formula, space group, functional, result, measured
La2NpO4S, Amm2, r²SCAN+U, density 7.07 g/cm³; energy above competing phases 71 meV/atom, -
Na5Nd4Si4O16F, I-4, r²SCAN, density 4.60 g/cm³; energy above competing phases -3 meV/atom, -
LuCu, Cmcm, r²SCAN+rVV10, density 10.19 g/cm³; energy above competing phases 22 meV/atom; cohesive energy 4.62 eV/atom; states at Fermi level 0.73 per eV per atom, -
Sr2GeMoO6, P4/mmm, r²SCAN+rVV10, density 6.17 g/cm³; energy above competing phases 65 meV/atom; cohesive energy 5.71 eV/atom; states at Fermi level 0.23 per eV per atom, -
Zr3TiO8, P21, r²SCAN+rVV10, density 5.53 g/cm³, -
Ag4AsSe4I, I-4, r²SCAN, density 6.00 g/cm³; energy above competing phases 13 meV/atom; cohesive energy 2.73 eV/atom, -
ordered Sn0.375Ge0.5Si0.125, C2, r²SCAN+rVV10, density 5.32 g/cm³; energy above competing phases 38 meV/atom; cohesive energy 3.89 eV/atom, -
NaB7PO2N7F2, P-1, r²SCAN+rVV10, density 2.00 g/cm³; energy above competing phases 41 meV/atom; cohesive energy 6.25 eV/atom, -
Ba2AlTaO6, Fm-3m, r²SCAN, density 7.58 g/cm³; energy above competing phases 0 meV/atom; cohesive energy 6.57 eV/atom, -
Nd3NiGa10, Pmmm, r²SCAN, density 7.21 g/cm³; energy above competing phases -19 meV/atom; states at Fermi level 0.24 per eV per atom, -
MgB4, Pnma, r²SCAN, density 2.53 g/cm³; energy above competing phases -5 meV/atom; cohesive energy 5.45 eV/atom, density = 2.495 g/cm³ (pycnometry)
Nb4CAs3, P6_3/mmc, r²SCAN, density 7.91 g/cm³; energy above competing phases 1 meV/atom; cohesive energy 6.03 eV/atom; states at Fermi level 0.23 per eV per atom, -
Ta2Fe4InGa, P4/mmm, r²SCAN, density 11.26 g/cm³; energy above competing phases 116 meV/atom; cohesive energy 5.02 eV/atom; states at Fermi level 0.40 per eV per atom, -
Sr2N, R-3m, r²SCAN, density 3.52 g/cm³; energy above competing phases -95 meV/atom; cohesive energy 3.48 eV/atom; states at Fermi level 0.29 per eV per atom, density = 3.547 g/cm³ (X-ray)
rhombohedral double perovskite Ba2BiTaO6, -, r²SCAN, density 8.00 g/cm³; energy above competing phases 10 meV/atom; cohesive energy 5.91 eV/atom, -
AcAlO3, Pm-3m, r²SCAN, density 8.70 g/cm³; energy above competing phases -112 meV/atom; cohesive energy 6.72 eV/atom, -
Cu3Si, Pmmn, r²SCAN, density 7.81 g/cm³; cohesive energy 4.15 eV/atom; states at Fermi level 0.244 per eV per atom, -
SmInS3, Pnma, HSE06+D3, density 5.86 g/cm³; energy above competing phases 38 meV/atom, "SmInS3 (orthorhombic, Pbam): density = 5.08 g/cm³ (directly measured density)"
MnVS3, P2_1/m, r²SCAN, density 3.82 g/cm³; energy above competing phases 40 meV/atom; cohesive energy 4.39 eV/atom; states at Fermi level 0.34 per eV per atom, -
Ti2MoCu, P4/mmm, r²SCAN, density 7.03 g/cm³; energy above competing phases 8 meV/atom; cohesive energy 4.85 eV/atom; states at Fermi level 0.91 per eV per atom, -
MgCdZnAs2, I4_1/acd, r²SCAN+rVV10, density 5.09 g/cm³; energy above competing phases 28 meV/atom; cohesive energy 2.56 eV/atom, -
Cs3KHf2O6, P6_3/mcm, r²SCAN, density 6.96 g/cm³; energy above competing phases 136 meV/atom; cohesive energy 5.30 eV/atom, -
zinc blende LiF, -, r²SCAN+rVV10, density 2.21 g/cm³; energy above competing phases 56 meV/atom; cohesive energy 4.40 eV/atom, "LiF (Fm-3m): cohesive energy = 850 kJ/mol; LiF (cubic, Fm-3m): density = 2.63 g/cm³"
Na2LuIn3Te6, P-3m1, r²SCAN+rVV10, density 6.20 g/cm³; energy above competing phases 14 meV/atom; cohesive energy 3.36 eV/atom; states at Fermi level 0.15 per eV per atom, -